La4AgZn2Al in C2/m, R-3m order
functional: DFT (PBEsol)
a-axis length: 9.126 Å
cell length b: 5.258 Å
unit-cell parameter c: 9.139 Å
D_calc: 6.603 g/cc
⟨d_NN⟩: 3.194 Å

monoclinic Ge2H4O2SSe in Pc, at a pressure of 3 GPa
functional: HSE06+D3
a-axis length: 5.522 Å
cell length b: 5.951 Å
unit-cell parameter c: 8.361 Å
D_calc: 3.733 g/cc
⟨d_NN⟩: 1.599 Å
distance from hydrogen to the closest atom in its first coordination shell: 1.503 Å

orthorhombic Nb6Cr2Sn in Imm2
functional: DFT (r2SCAN)
a-axis length: 3.246 Å
cell length b: 9.588 Å
unit-cell parameter c: 9.765 Å
D_calc: 8.526 g/cc
⟨d_NN⟩: 2.685 Å
distance from niobium to the closest atom in its first coordination shell: 2.597 Å

monoclinic Cu2CdSnS3Se in Cc
functional: DFT (r2SCAN)
a-axis length: 11.16 Å
cell length b: 7.976 Å
unit-cell parameter c: 7.969 Å
D_calc: 4.996 g/cc
⟨d_NN⟩: 2.347 Å
conventional unit-cell parameter β: 90.37 degrees